Calculated properties

When LaYBi (No. 129) is calculated with r2SCAN meta-GGA, the net magnetic moment is 0.0 μB per atom.

We ran r2SCAN meta-GGA on Cu3Be (No. 123) and found that its net magnetic moment is 0.0 μB per atom.

When CaZr(BO3)2 (R-3) is calculated with HSE06 hybrid DFT, the net magnetic moment is 0.0 μB per atom.

When BaMnS2 (No. 62) is calculated with r²SCAN+rVV10, the net magnetic moment is 0.0 μB per atom.

When Cu2Se3 (No. 51) is calculated with r2SCAN meta-GGA, the net magnetic moment is 0.0 μB per atom.

We ran r2SCAN meta-GGA on Na2Sn3O7 (No. 62) and found that its net magnetic moment is 0.0 μB per atom.

We ran r2SCAN meta-GGA on Li6TlPb3 (No. 11) and found that its net magnetic moment is 0.0 μB per atom.

When CuAl3As2Te2 (No. 115) is calculated with r²SCAN+rVV10, the net magnetic moment is 0.0 μB per atom.

When Ba2SnSi2O8 (No. 100) is calculated with r²SCAN+U, the net magnetic moment is 0.0 μB per atom.

When Y5AuSe4 (I4/m) is calculated with r²SCAN+rVV10, the net magnetic moment is 0.0 μB per atom.

We ran r2SCAN meta-GGA on RbCO (I4/mmm) and found that its net magnetic moment is 0.0 μB per atom.

We ran r2SCAN meta-GGA on CuInSiS4 (No. 82) and found that its net magnetic moment is 0.0 μB per atom.

We ran DFT (PBEsol) on MgCuSn (No. 216) and found that its net magnetic moment is 0.0 μB per atom.

When Y3Ge7 (No. 65) is calculated with r2SCAN meta-GGA, the net magnetic moment is 0.0 μB per atom.

When DyPt2Si2 (No. 139) is calculated with r²SCAN+rVV10 (remark: 4f moments left out), the net magnetic moment is 0.0 μB per atom.

We ran r2SCAN meta-GGA on Cu2B2Se3S (C2) and found that its net magnetic moment is 0.0 μB per atom.